Calculated properties

[PBEsol on rescaled r2SCAN geometries] MoN (space group Pnma), F_i center, in 1 bar HF + 1 bar H2, provided no compound precipitates (remark: not checked against measurements; the defect's cell may have distorted, which slightly raises its energy): log10 of the solubility in F atoms per host atom (100 °C) = -73.7, log10 of the solubility in F atoms per host atom (400 °C) = -43.3, log10 of the solubility in F atoms per host atom (800 °C) = -29.1